First-principles data

- clean Cu(111), surface Cu atom (bonded to 9 Cu, and to N of the adsorbate; 0.2 Å above the adsorbate-free surface's top heavy atom; one of 2 alike) beside intact adsorbed SiMe2(NMe2)2, coverage 1.14 per nm²: r²SCAN ΔSCF on r²SCAN+rVV10 geometries (remark: its lab check passed, but had no case like this) Cu 2p3/2 BE (vs. EF, one-point calibration to experiment) 932.45 eV, Cu 2p3/2 chemical shift referenced to the substrate's own Cu 2p3/2 line -0.35 eV, initial-state contribution to the Cu 2p3/2 core-level shift relative to the substrate peak -0.39 eV, ΔBE_final(Cu 2p3/2) vs. substrate peak 0.04 eV
- SiHF₃/Rh(211) adsorption system: optB88-vdW//rev-vdW-DF2 (remark: the same calculation in rev-vdW-DF2 missed its lab check on binding energies; some starts fell apart, so it may be short-lived) ΔG_ads (harmonic approximation, 200 °C, 10 Pa) 0.79 eV, ΔG_ads (harmonic approximation, 300 °C, 10 Pa) 1.00 eV, ΔG_ads (harmonic approximation, 400 °C, 10 Pa) 1.21 eV